scalar-relativistic r2SCAN gives the C + Br system (two neutral atoms in free space) (lowest electronic state found, classical scattering, repulsive part of the potential, vs. center-of-mass energy) (remark: not checked against measurements) a diffusion cross section at 100 eV of 2.46 Å², a diffusion cross section at 300 eV of 1.37 Å², a diffusion cross section at 1000 eV of 0.612 Å² and a diffusion cross section at 3000 eV of 0.258 Å². scalar-relativistic LDA predicts that the He + Cu system (two neutral atoms in free space) (lowest electronic state found, classical scattering, repulsive part of the potential, vs. center-of-mass energy) (remark: not checked against measurements) has a diffusion cross section at 100 eV of 1.14 Å², a diffusion cross section at 300 eV of 0.558 Å², a diffusion cross section at 1000 eV of 0.225 Å² and a diffusion cross section at 3000 eV of 0.0811 Å². scalar-relativistic ωB97M-V gives the O + Ba system (two neutral atoms in free space) (lowest electronic state found, classical scattering, repulsive part of the potential, vs. center-of-mass energy) (remark: not checked against measurements) a diffusion cross section at 100 eV of 3.10 Å², a diffusion cross section at 300 eV of 1.93 Å², a diffusion cross section at 1000 eV of 0.937 Å² and a diffusion cross section at 3000 eV of 0.430 Å². scalar-relativistic CCSD(T) gives the Be + Pb system (two neutral atoms in free space) (lowest electronic state found, classical scattering, repulsive part of the potential, vs. center-of-mass energy) (remark: not checked against measurements) a diffusion cross section at 100 eV of 2.77 Å², a diffusion cross section at 300 eV of 1.54 Å² and a diffusion cross section at 1000 eV of 0.700 Å². scalar-relativistic ωB97M-V gives the Zn + Te system (two neutral atoms in free space) (lowest electronic state found, classical scattering, repulsive part of the potential, vs. center-of-mass energy) (remark: not checked against measurements) a diffusion cross section at 100 eV of 4.42 Å², a diffusion cross section at 300 eV of 2.86 Å², a diffusion cross section at 1000 eV of 1.60 Å² and a diffusion cross section at 3000 eV of 0.841 Å². scalar-relativistic ωB97M-V predicts that the Si + Y system (two neutral atoms in free space) (lowest electronic state found, classical scattering, repulsive part of the potential, vs. center-of-mass energy) (remark: not checked against measurements) has a diffusion cross section at 100 eV of 3.94 Å², a diffusion cross section at 300 eV of 2.27 Å², a diffusion cross section at 1000 eV of 1.08 Å² and a diffusion cross section at 3000 eV of 0.506 Å². scalar-relativistic Hartree-Fock gives the Ga + Cs system (two neutral atoms in free space) (lowest electronic state found, classical scattering, repulsive part of the potential, vs. center-of-mass energy) (remark: not checked against measurements) a diffusion cross section at 100 eV of 5.04 Å², a diffusion cross section at 300 eV of 3.04 Å², a diffusion cross section at 1000 eV of 1.68 Å² and a diffusion cross section at 3000 eV of 0.880 Å². scalar-relativistic LDA gives an isolated pair of neutral In and Os atoms (lowest electronic state found, classical scattering by the repulsive part of the potential, by centre-of-mass energy) (remark: not checked against measurements) a diffusion cross section at 100 eV of 5.43 Å², a diffusion cross section at 300 eV of 3.56 Å², a diffusion cross section at 1000 eV of 2.07 Å² and a diffusion cross section at 3000 eV of 1.18 Å². scalar-relativistic CCSD(T) gives the Se + Mo system (two neutral atoms in free space) (lowest electronic state found, classical scattering, repulsive part of the potential, vs. center-of-mass energy) (remark: not checked against measurements; less sure, as one determinant describes the pair poorly) a diffusion cross section at 100 eV of 4.60 Å², a diffusion cross section at 300 eV of 2.88 Å², a diffusion cross section at 1000 eV of 1.53 Å² and a diffusion cross section at 3000 eV of 0.816 Å². scalar-relativistic MP2 gives an isolated pair of neutral P and Ge atoms (lowest electronic state found, classical scattering by the repulsive part of the potential, by centre-of-mass energy) (remark: not checked against measurements) a diffusion cross section at 100 eV of 3.25 Å², a diffusion cross section at 300 eV of 1.89 Å², a diffusion cross section at 1000 eV of 0.975 Å² and a diffusion cross section at 3000 eV of 0.456 Å². scalar-relativistic CCSD(T) gives the In + Au system (two neutral atoms in free space) (lowest electronic state found, classical scattering, repulsive part of the potential, vs. center-of-mass energy) (remark: not checked against measurements) a diffusion cross section at 100 eV of 5.78 Å² and a diffusion cross section at 300 eV of 3.80 Å². scalar-relativistic PBE0 predicts that the He + Zr system (two neutral atoms in free space) (lowest electronic state found, classical scattering, repulsive part of the potential, vs. center-of-mass energy) (remark: not checked against measurements) has a diffusion cross section at 100 eV of 1.64 Å², a diffusion cross section at 300 eV of 0.814 Å², a diffusion cross section at 1000 eV of 0.313 Å² and a diffusion cross section at 3000 eV of 0.108 Å². scalar-relativistic MP2 predicts that the H + Os system (two neutral atoms in free space) (lowest electronic state found, classical scattering, repulsive part of the potential, vs. center-of-mass energy) (remark: not checked against measurements; less sure, as one determinant describes the pair poorly) has a diffusion cross section at 1000 eV of 0.229 Å² and a diffusion cross section at 3000 eV of 0.0847 Å². scalar-relativistic Hartree-Fock gives the Mg + Br system (two neutral atoms in free space) (lowest electronic state found, classical scattering, repulsive part of the potential, vs. center-of-mass energy) (remark: not checked against measurements; the basis may hold a barely bound electron too tightly) a diffusion cross section at 300 eV of 1.89 Å², a diffusion cross section at 1000 eV of 0.936 Å² and a diffusion cross section at 3000 eV of 0.424 Å². scalar-relativistic ωB97M-V predicts that the K + Zn system (two neutral atoms in free space) (lowest electronic state found, classical scattering, repulsive part of the potential, vs. center-of-mass energy) (remark: not checked against measurements) has a diffusion cross section at 100 eV of 3.47 Å², a diffusion cross section at 300 eV of 1.98 Å², a diffusion cross section at 1000 eV of 1.03 Å² and a diffusion cross section at 3000 eV of 0.504 Å². scalar-relativistic r2SCAN predicts that an isolated pair of neutral Ag and Te atoms (lowest electronic state found, classical scattering by the repulsive part of the potential, by centre-of-mass energy) (remark: not checked against measurements) has a diffusion cross section at 100 eV of 5.37 Å², a diffusion cross section at 300 eV of 3.55 Å², a diffusion cross section at 1000 eV of 2.01 Å² and a diffusion cross section at 3000 eV of 1.09 Å². scalar-relativistic MP2 gives an isolated pair of neutral Se and Sn atoms (lowest electronic state found, classical scattering by the repulsive part of the potential, by centre-of-mass energy) (remark: not checked against measurements) a diffusion cross section at 100 eV of 4.74 Å² and a diffusion cross section at 300 eV of 3.04 Å². scalar-relativistic r2SCAN predicts that the Ru + Hg system (two neutral atoms in free space) (lowest electronic state found, classical scattering, repulsive part of the potential, vs. center-of-mass energy) (remark: not checked against measurements) has a diffusion cross section at 100 eV of 5.49 Å², a diffusion cross section at 300 eV of 3.55 Å², a diffusion cross section at 1000 eV of 2.07 Å² and a diffusion cross section at 3000 eV of 1.17 Å². scalar-relativistic ωB97M-V predicts that the S + Ge system (two neutral atoms in free space) (lowest electronic state found, classical scattering, repulsive part of the potential, vs. center-of-mass energy) (remark: not checked against measurements) has a diffusion cross section at 100 eV of 3.36 Å², a diffusion cross section at 300 eV of 1.95 Å², a diffusion cross section at 1000 eV of 1.01 Å² and a diffusion cross section at 3000 eV of 0.476 Å². scalar-relativistic PBE0 gives an isolated pair of neutral Zn and Sr atoms (lowest electronic state found, classical scattering by the repulsive part of the potential, by centre-of-mass energy) (remark: not checked against measurements) a diffusion cross section at 100 eV of 4.10 Å², a diffusion cross section at 300 eV of 2.49 Å², a diffusion cross section at 1000 eV of 1.39 Å² and a diffusion cross section at 3000 eV of 0.730 Å². scalar-relativistic Hartree-Fock predicts that the Y + Sn system (two neutral atoms in free space) (lowest electronic state found, classical scattering, repulsive part of the potential, vs. center-of-mass energy) (remark: not checked against measurements) has a diffusion cross section at 100 eV of 5.51 Å², a diffusion cross section at 300 eV of 3.36 Å², a diffusion cross section at 1000 eV of 1.85 Å² and a diffusion cross section at 3000 eV of 0.983 Å². scalar-relativistic LDA predicts that the Au + Tl system (two neutral atoms in free space) (lowest electronic state found, classical scattering, repulsive part of the potential, vs. center-of-mass energy) (remark: not checked against measurements) has a diffusion cross section at 100 eV of 6.13 Å², a diffusion cross section at 300 eV of 4.09 Å², a diffusion cross section at 1000 eV of 2.41 Å² and a diffusion cross section at 3000 eV of 1.39 Å². scalar-relativistic CCSD(T) gives the Cd + Pt system (two neutral atoms in free space) (lowest electronic state found, classical scattering, repulsive part of the potential, vs. center-of-mass energy) (remark: not checked against measurements; less sure, as one determinant describes the pair poorly) a diffusion cross section at 100 eV of 5.59 Å² and a diffusion cross section at 300 eV of 3.66 Å². scalar-relativistic Hartree-Fock gives the Mg + Ag system (two neutral atoms in free space) (lowest electronic state found, classical scattering, repulsive part of the potential, vs. center-of-mass energy) (remark: not checked against measurements) a diffusion cross section at 100 eV of 3.66 Å², a diffusion cross section at 300 eV of 2.18 Å², a diffusion cross section at 1000 eV of 1.07 Å² and a diffusion cross section at 3000 eV of 0.511 Å². scalar-relativistic PBE0 gives the Co + Cd system (two neutral atoms in free space) (lowest electronic state found, classical scattering, repulsive part of the potential, vs. center-of-mass energy) (remark: not checked against measurements) a diffusion cross section at 100 eV of 4.31 Å², a diffusion cross section at 300 eV of 2.65 Å², a diffusion cross section at 1000 eV of 1.43 Å² and a diffusion cross section at 3000 eV of 0.773 Å². scalar-relativistic MP2 gives an isolated pair of neutral V and Ag atoms (lowest electronic state found, classical scattering by the repulsive part of the potential, by centre-of-mass energy) (remark: not checked against measurements; less sure, as one determinant describes the pair poorly) a diffusion cross section at 100 eV of 3.99 Å², a diffusion cross section at 300 eV of 2.49 Å², a diffusion cross section at 1000 eV of 1.38 Å² and a diffusion cross section at 3000 eV of 0.722 Å². scalar-relativistic r2SCAN gives the Ne + W system (two neutral atoms in free space) (lowest electronic state found, classical scattering, repulsive part of the potential, vs. center-of-mass energy) (remark: not checked against measurements) a diffusion cross section at 100 eV of 3.30 Å², a diffusion cross section at 300 eV of 1.95 Å², a diffusion cross section at 1000 eV of 1.03 Å² and a diffusion cross section at 3000 eV of 0.514 Å². scalar-relativistic CCSD(T) gives an isolated pair of neutral Zr atoms (lowest electronic state found, classical scattering by the repulsive part of the potential, by centre-of-mass energy) (remark: not checked against measurements) a diffusion cross section at 100 eV of 4.77 Å², a diffusion cross section at 300 eV of 3.08 Å² and a diffusion cross section at 1000 eV of 1.68 Å². scalar-relativistic r2SCAN predicts that an isolated pair of neutral N and Ti atoms (lowest electronic state found, classical scattering by the repulsive part of the potential, by centre-of-mass energy) (remark: not checked against measurements) has a diffusion cross section at 100 eV of 1.93 Å², a diffusion cross section at 300 eV of 1.15 Å², a diffusion cross section at 1000 eV of 0.526 Å² and a diffusion cross section at 3000 eV of 0.211 Å². scalar-relativistic PBE0 predicts that the C + Ir system (two neutral atoms in free space) (lowest electronic state found, classical scattering, repulsive part of the potential, vs. center-of-mass energy) (remark: not checked against measurements) has a diffusion cross section at 100 eV of 2.53 Å², a diffusion cross section at 300 eV of 1.60 Å², a diffusion cross section at 1000 eV of 0.812 Å² and a diffusion cross section at 3000 eV of 0.381 Å². scalar-relativistic LDA gives the Sc + Mo system (two neutral atoms in free space) (lowest electronic state found, classical scattering, repulsive part of the potential, vs. center-of-mass energy) (remark: not checked against measurements) a diffusion cross section at 100 eV of 3.73 Å², a diffusion cross section at 300 eV of 2.38 Å², a diffusion cross section at 1000 eV of 1.31 Å² and a diffusion cross section at 3000 eV of 0.650 Å². scalar-relativistic LDA gives the O + Y system (two neutral atoms in free space) (lowest electronic state found, classical scattering, repulsive part of the potential, vs. center-of-mass energy) (remark: not checked against measurements) a diffusion cross section at 100 eV of 2.54 Å², a diffusion cross section at 300 eV of 1.59 Å², a diffusion cross section at 1000 eV of 0.775 Å² and a diffusion cross section at 3000 eV of 0.345 Å².